Within PBEsol, GaIr₂Sr₂Ge in P4mm is found to have an ab-plane ρ × λ of 21.75 10⁻¹⁶ Ω m², a c-axis resistivity scaling figure of merit (ρ0λ) of 19.34 10⁻¹⁶ Ω m², a VRH Poisson's ratio of 0.206, a polycrystalline longitudinal sound velocity of 3.456 km s⁻¹, a vt (polycrystal) of 2.103 km s⁻¹ and a Debye temperature derived from elastic moduli of 244.4 K.
PdRuYSi₂ in I4̄m2 was studied in PBEsol, where its ab-plane ρ × λ equals 18.22 10⁻¹⁶ Ω m², its c-axis resistivity scaling figure of merit (ρ0λ) equals 11.53 10⁻¹⁶ Ω m², its VRH Poisson's ratio equals 0.263, its polycrystalline longitudinal sound velocity equals 6.261 km s⁻¹, its vt (polycrystal) equals 3.551 km s⁻¹ and its Debye temperature derived from elastic moduli equals 464.3 K.
Within PBEsol, GaHfCa in P4/nmm is found to have an ab-plane ρ × λ of 13.98 10⁻¹⁶ Ω m², a c-axis resistivity scaling figure of merit (ρ0λ) of 80.12 10⁻¹⁶ Ω m², a VRH Poisson's ratio of 0.288, a polycrystalline longitudinal sound velocity of 3.708 km s⁻¹, a vt (polycrystal) of 2.024 km s⁻¹ and a Debye temperature derived from elastic moduli of 232.0 K.
Within r2SCAN, AgCuHf in I4mm is found to have an ab-plane ρ × λ of 15.46 10⁻¹⁶ Ω m² and a c-axis resistivity scaling figure of merit (ρ0λ) of 41.50 10⁻¹⁶ Ω m².
Ni₂RuW in P4/mmm was studied in r2SCAN, where its ab-plane ρ × λ equals 10.81 10⁻¹⁶ Ω m² and its c-axis resistivity scaling figure of merit (ρ0λ) equals 12.75 10⁻¹⁶ Ω m².
Within PBEsol, Hf2VAu in P4/mmm (on the lattice of Ti2VAu) is found to have an ab-plane ρ × λ of 7.467 10⁻¹⁶ Ω m² and a c-axis resistivity scaling figure of merit (ρ0λ) of 8.960 10⁻¹⁶ Ω m².
Pt₂Ir in P3̄m1 was studied in r2SCAN, where its ab-plane ρ × λ equals 4.467 10⁻¹⁶ Ω m² and its c-axis resistivity scaling figure of merit (ρ0λ) equals 4.463 10⁻¹⁶ Ω m².
Within PBEsol, cobalt monosilicide in R3̄m is found to have an ab-plane ρ × λ of 5.972 10⁻¹⁶ Ω m² and a c-axis resistivity scaling figure of merit (ρ0λ) of 17.83 10⁻¹⁶ Ω m².